wurtzite GaN (P63mc), B on Ga's site next to interstitial Be, charge +2, Cs symmetry, local vibrational mode: the 4th highest of 13, shared by the defect's Be and B | r2SCAN | angle between the c axis and the displacement of the defect Be atom 35 deg